First-principles data

Crystal  System  Method  Remark  F 1s binding energy minus that of F bonded to F in gaseous F<sub>2</sub> [eV]  F 1s initial-state shift vs F bound to F in gaseous F<sub>2</sub> [eV]  Final-state contribution to the F 1s core-level shift relative to F bonded to F in gas-phase F<sub>2</sub> [eV]
α-cristobalite-type SiO<sub>2</sub>(101) with 4.9 CH<sub>3</sub>/nm² attached to surface silicon atoms  F atom (bonded to Si of the surface) of reacted F2 (split into CH3F (with CH3 from the slab, with no bond to the surface) and F (on Si)), surface concentration Γ = 0.61 nm⁻²  r2SCAN ΔSCF on r2SCAN+rVV10 geometries  not checked against measurements; other products may be lower  -5.06  -3.39  -1.67